Computed values

single W adatom on Cu(100) with 0.25 ML Si substituted into the top layer / r2SCAN+rVV10 (remark: the adatom is metastable, as it's lower once it enters or rearranges the surface; functionals disagree on its spin; the added element's arrangement is assumed) / shortest interatomic distance to Si at the equilibrium adsorption site (lowest in energy): 2.36 angstrom / elevation above the unadsorbed surface's outermost atom at the energetically lowest site: 1.53 angstrom / Bader charge at the lowest-energy site: 0.08 e / adatom local spin magnetic moment, magnitude, by Hirshfeld analysis at the energetically most favorable site: 2.53 μ_B
a single Rh adatom on bare C54-TiSi2(001) / r2SCAN+rVV10 (remark: the thin slab distorts; the surface is metastable, as it has a lower form) / nearest Si neighbor distance in the transition-state geometry of the most favorable hop: 2.17 angstrom / height h at the TS of the most favorable hop, above the top atom of the clean surface: 1.42 angstrom / Bader charge at the saddle point of the lowest-barrier hop: -1.06 e / magnitude of the adatom's Hirshfeld spin moment at the transition state of the lowest-barrier hop: 0.00 μ_B